PET-OMAD-S (machine-learned potential) predicts that the (100) surface of SiO2 [P21, No. 4] (4.3-Å-thick slab) has a surface energy of 0.55 J/m2. Experimentally, SiO2 (amorphous) has a mean surface energy of 0.27 J/m² (surface enthalpy).
LAK gives the (11-20) surface of CuPt-ordered InAlP2 [R3m, No. 160] (8.1-Å-thick slab) (remark: doubtful: it includes the strain energy of another functional's geometry) a surface energy of 0.82 J/m2.